| compound | space group | system | method | ρλ product along [001] [10⁻¹⁶ Ω m²] |
|---|---|---|---|---|
| Ca3Zn | P-6m2 | - | r2SCAN | 12.46 |
| BaCuZnGa₂ | I4̄m2 | - | r2SCAN | 16.54 |
| Mg₃Rh₂Cu | P4/mmm | - | r2SCAN | 12.13 |
| ZrCoGe₂Si₂ | R3m | lattice parameters set to TiCoGe₂Si₂ values | PBEsol | 15.59 |